formula & system & theory & remark & Bader effective charge of carbon in the ground state [e] & Bader charge on C in the core-hole state, including the charge of the hole [e] & Bader electrons gained by the adsorbate upon core-hole creation (overestimates the charge transfer) & spread of the C 1s initial-state shifts across like atoms (highest minus lowest) [eV] \\
\hline
SiO$_2$(101) (α-cristobalite, single SiOH: 4.9 nm⁻²) & C atom (in C6H17HfN2; bonded to 3 H and C; one of 2 alike) of the adsorbed product of the step O-Hf(NEtMe)3* + H2 → O-HfH(NEtMe)2* + HNEtMe (earlier: Hf(NEtMe)4 binds at O-H and loses NEtMe as HNEtMe), coverage 0.61 per nm² & r²SCAN on r²SCAN+rVV10 geometries & the product may have lower forms & 0.09 & -1.08 & 0.05 & 0.19 \\